Computed values

Mn3Cu4Ge2 (space group P-62m) was studied in r²SCAN, where its average Bader volume per Mn atom equals 11.6 Å³, its average Bader volume per Cu atom equals 12.9 Å³ and its average Bader volume per Ge atom equals 16.5 Å³.
Within r²SCAN+rVV10, K4US5 (space group I4) is found to have a mean atoms-in-molecules (AIM) charge on K of 0.81 e, a mean atoms-in-molecules (AIM) charge on U of 2.19 e and a mean atoms-in-molecules (AIM) charge on S of -1.08 e.
Zn2V4O9 (space group P-1) was studied in r²SCAN+U, where its stiffness matrix element C11 equals 343 GPa, its stiffness matrix element C12 equals 169 GPa, its stiffness matrix element C13 equals 143 GPa, its stiffness matrix element C22 equals 305 GPa, its stiffness matrix element C23 equals 133 GPa and its stiffness matrix element C33 equals 304 GPa.
Within r²SCAN, Sc8Si3Te4Se (space group R-3m) is found to have a density of electronic states at ε_F of 0.33 per eV per atom.
Within r²SCAN, W2FeRh9 (space group P4/mmm) is found to have a maximum local spin magnetic moment μ_spin within a sphere of 3.51 μB.
Pt3Ag5 (space group C2/m) was studied in r²SCAN, where its ħω_p equals 5.28 eV, its root mean square (RMS) electron velocity on the Fermi surface equals 5.52 ×10⁵ m/s, its figure of merit ρ_0λ equals 11.1 ×10⁻¹⁶ Ω m², its minimum plasma frequency equals 4.54 eV, its max. plasma freq. equals 6.23 eV and its resistivity–mean free path product along the best axis equals 7.95 ×10⁻¹⁶ Ω m².
Within r²SCAN+rVV10, La6Ir2Se3S (space group C2/m) is found to have a bulk modulus of 72 GPa.
CsRbCu2S2 (space group P21/m) was studied in r²SCAN+rVV10, where its bulk modulus equals 21 GPa.
Sr2Ni2Zn (space group C2/c) was studied in r²SCAN, where its enthalpy of formation equals -0.05 eV atom⁻¹.
MgAg4Sn (space group Cmmm) was studied in r²SCAN, where its electron occupation of the 4d subshell per silver atom equals 9.9, its occupied Ag 4d band center relative to the Fermi level equals -5.12 eV, its electron occupation of the 5s subshell per tin atom equals 1.7, its occupied Sn 5s band center relative to the Fermi level equals -7.63 eV, its electron occupation of the 5p subshell per tin atom equals 3.6 and its occupied Sn 5p band center relative to the Fermi level equals -3.25 eV.
Within r²SCAN+rVV10, Hg3Ga2I2 (space group P2/m) is found to have a dip position in the reflection spectrum of 500 nm and a reflectivity at the dip wavelength of 30 %.
Within r²SCAN+rVV10, NaCuPuTe3 (space group Cmcm) is found to have a ΔE_hull of 35 meV atom⁻¹, an E_coh of 3.65 eV atom⁻¹ and a ρ of 6.82 g/cm^3.
Zr7In3 (space group C2/m) was studied in r²SCAN, where its unscreened Drude plasma frequency ħω_p equals 2.61 eV, its smallest eigenvalue of the unscreened plasma frequency tensor equals 2.24 eV, its lowest plasmon excitation energy equals 15.46 eV, its localized surface plasmon resonance quality factor −ε_1/ε_2 at 633 nm equals 0.07, its solar energy absorption of an opaque layer equals 40 % and its daylight transmittance of a 10 nm film equals 23 %.
ordered W0.3125Mo0.6875 (space group Pm) was studied in r²SCAN, where its electron occupation of the 5d subshell per tungsten atom equals 4.8, its occupied W 5d band center relative to the Fermi level equals -3.11 eV, its electron occupation of the 4d subshell per molybdenum atom equals 5.2 and its occupied Mo 4d band center relative to the Fermi level equals -3.03 eV.
Na2Sn2S3 (space group Cm) was studied in r²SCAN+rVV10, where its m_h* (DOS) equals 1.5 m0, its N_v at 300 K equals 4.4e+19 cm^-3 and its energy offset between the first and second valence bands equals 1.08 eV.
Within r²SCAN+rVV10, C7H5AgN4 (space group P2_1/c) is found to have a C–H nearest-neighbor distance of 1.08 Å, a first-neighbor distance r(N–N) of 1.31 Å, a C–N nearest-neighbor distance of 1.34 Å, a first-neighbor distance r(C–C) of 1.39 Å and an Ag–N nearest-neighbor distance of 2.25 Å.
TiMoC2 (space group R3m) was studied in r²SCAN, where its ε_1 at 633 nm equals 20 and its imaginary relative permittivity (2nk) at 633 nm equals 42.
Within r²SCAN, MnPdPtCu (space group F-43m) is found to have a mean atoms-in-molecules (AIM) charge on Mn of 1.00 e, a mean atoms-in-molecules (AIM) charge on Pd of -0.38 e, a mean atoms-in-molecules (AIM) charge on Pt of -0.88 e and a mean atoms-in-molecules (AIM) charge on Cu of 0.26 e.
Zr2Au3Ga (space group Pmm2) was studied in r²SCAN, where its stiffness matrix element C11 equals 180 GPa, its stiffness matrix element C12 equals 93.7 GPa, its stiffness matrix element C13 equals 88.9 GPa, its stiffness matrix element C22 equals 257 GPa, its stiffness matrix element C23 equals 129 GPa and its stiffness matrix element C33 equals 261 GPa.
Within r²SCAN shifted to the HSE06 gap, CaMn2P2 (space group P-3m1) is found to have a zero-frequency electronic refractive index of 3.18, a high-frequency relative permittivity of 10.1, an optical constant n at 589 nm of 4.10, a birefringence in the long-wavelength limit of 0.028, a Δn at 589 nm of 0.693 and an absorption threshold for vertical transitions at α = 1 μm⁻¹ of 1.75 eV.
Within r²SCAN+U+rVV10, CsLiVCl6 (space group P312) is found to have a magnetic moment of 0.11 μB per atom.
Within r²SCAN, Cs3Rb2KF6 (space group C2/m) is found to have an electron occupation of the 5p subshell per cesium atom of 5.9, an occupied Cs 5p band centre relative to the VBM of -5.33 eV, an electron occupation of the 4p subshell per rubidium atom of 6.0, an occupied Rb 4p band centre relative to the VBM of -7.49 eV, an electron occupation of the 3p subshell per potassium atom of 6.0 and an occupied K 3p band centre relative to the VBM of -10.10 eV.
V2MoRu5 (space group Fmm2) was studied in r²SCAN (remark: metallic, and in good metals electrons carry most of the heat), where its ratio of bulk to shear moduli (K/G) equals 3.23, its longitudinal elastic wave velocity (v_l) equals 6.09 km s⁻¹, its shear wave velocity equals 2.85 km s⁻¹, its average elastic wave velocity v_m equals 3.21 km s⁻¹, its Debye temperature (Θ_D) equals 398 K and its glass limit of κ_lat equals 1.1 W/m-K.
Within r²SCAN+rVV10, 99Ru Mössbauer spectroscopy of C8H15B9O2Ru (space group P2_1) is found to have an isomeric shift of ruthenium referred to Ru metal of -0.11 mm/s, a Mössbauer quadrupole coupling of ruthenium of -0.68 mm/s, an electric field gradient V_zz at Ru of -8.75 ×10²¹ V/m² and a η_Q(Ru) of 0.68.